Compound & Symmetry & Case & Theory & Result \\
\hline
orthorhombic Mn$_{2}$Ni$_{2}$N & Cmmm, #65 & at p = 12 GPa & MACE-MPA-0 (machine-learned potential) & volume 10.2 Å³ per atom \\
NbFeSb & F-43m & +4.5% shear strain between [001] and [110] & B3LYP & theoretical smallest direct gap 2.444 eV \\